Simulation summary

gaseous GeH3(OEt) was studied in PBE0-D3(BJ), where its dipole moment equals 1.07 D, its HOMO energy equals -7.69 eV, its theoretical HOMO-LUMO gap equals 7.48 eV, its zero-point energy equals 245.4 kJ/mol, its standard entropy at 298 K equals 335 J/(mol K) and its harmonic wavenumber of the strongest infrared band equals 2128 cm-1.